DFT results

* MnSiN2 (Pna21), -0.5% biaxial strain in the (010) plane: LAK largest spin moment on one atom 4.289 μB
* InGaAlN3 (P3m1), +1.2% uniaxial strain along [0001]: DFT (PBEsol) energy relative to the unstrained cell 1.545 meV/atom, uniaxial stress, positive in tension 3.468 GPa